DFT results

crystal & symmetry & case & theory & remark & formation energy E$_{f}$ [eV] \\
\hline
ordered Ga$_{0.5}$Al$_{0.5}$As$_{0.25}$Sb$_{0.75}$ & Pmm2, #25 & neutral As$_\text{Ga}$ (next to 2 As and 2 Sb), vs. pure elements, 32 atoms/cell & r2SCAN meta-GGA & - & 1.57 \\
Ga2Al3BN6 & R3 & neutral Al-on-B antisite, 48-atom cell, from the pure elements & MACE-MPA-0+D3(BJ) (machine-learned potential) & - & -1.52 \\
NaAlSe$_{2}$ & I$\bar{4}$2d, #122 & neutral V$_\text{Se}$, vs. pure elements, 32 atoms/cell & r²SCAN+D3(BJ)-ATM & - & 3.27 \\
CaI$_{2}$ (calcium diiodide) & R$\bar{3}$m, #166 & neutral Ca$_\text{i}$, 36-site supercell, μ_I at the I-rich limit & r²SCAN+D3(BJ) & - & 7.72 \\
Ga$_{2}$AlAs$_{2}$Sb & Pm, #6 & neutral V$_\text{Ga}$ (site 4 of 4), vs. pure elements, 24 atoms/cell & DFT (PBEsol) & doubtful & 2.09 \\
Ba$_{2}$ScPd$_{4}$Sn$_{3}$ & P$\bar{4}$m2, #115 & neutral Pd$_\text{Sn}$ (5-fold site), vs. pure elements, 30 atoms/cell & PET-OMat-S (machine-learned potential) & - & 1.00 \\
AuTeSe & P2/c & neutral Au-on-Se antisite, 24-atom cell, from the pure elements & r²SCAN+SOC & doubtful: it includes the strain energy of another functional's geometry & 0.74 \\
ScGa3Al2N6 & R3 & neutral Ga interstitial, 48-atom cell, from the pure elements & HSE06 hybrid DFT & doubtful: it includes the strain energy of another functional's geometry & 7.82 \\
ordered TaMoS$_{3.5}$Te$_{0.5}$ & P3m1, #156 & neutral V$_\text{Mo}$ (site 2 of 2), vs. pure elements, 36 atoms/cell & SG4 & doubtful: it includes the strain energy of another functional's geometry & 6.41 \\
FrCoF$_{3}$ & P6$_{3}$/mmc, #194 & neutral V$_\text{Fr}$, vs. pure elements, 30 atoms/cell & DFT (PBEsol) & - & 2.96 \\
Ba$_{4}$Sb$_{3}$ & I$\bar{4}$3d, #220 & neutral Sb$_\text{i}$, 28-site supercell, μ_Ba at the Ba-rich limit & HSE06 hybrid DFT & doubtful: it includes the strain energy of another functional's geometry & 2.10 \\
NbMoS$_{2}$Se$_{2}$ & Imm2, #44 & neutral V$_\text{Nb}$ (next to 4 S and 2 Se), vs. pure elements, 24 atoms/cell & PET-OMAD-S (machine-learned potential) & doubtful: it includes the strain energy of another functional's geometry & 5.39 \\